DFT results

Formula & Case & Method & Remark & Average initial-state O 1s BE shift vs. the same atoms in the defect-free cell [eV] \\
\hline
amorphous InGaZnO4 & 13 O atoms (those within 4 Å of the defect) at an O vacancy holding one H (charge -1; as H on metal; the missing O was bonded to 1 In, 1 Ga and 1 Zn; nearest metals Zn at 2.0 Å, In at 2.1 Å, Ga at 2.2 Å, Ga at 2.6 Å and Ga at 2.9 Å) & r2SCAN meta-GGA & not checked against measurements; a learned potential made the glass; it may ionize in a larger cell; metals trap two of the electrons, and in HSE06 such forms are almost never as stable as charge +1; without the cell's charged background, about 0.2 eV higher per unit of positive charge & -0.09 \\